We ran scalar-relativistic PBE0 on an isolated neutral Os–Ir atom pair (lowest-energy spin-unrestricted solution found) (remark: unlike r2SCAN's) and found that its 2M_S at R = 1.2 Å is 1 and its 2M_S at R = 1.8 Å is 1.